DFT results

r²SCAN+rVV10 gives amorphous Si60B21Al19 oxide (remark: a learned potential made the glass; the cells have voids) a vL of 5.66 km s⁻¹ and a transverse sound velocity of 3.36 km s⁻¹.

r²SCAN+rVV10 gives B₀.₆₈Ge₀.₁₆Si₀.₁₆O₁.₆₆ glass (remark: a learned potential made the glass) a vL of 4.28 km s⁻¹ and a transverse sound velocity of 2.45 km s⁻¹.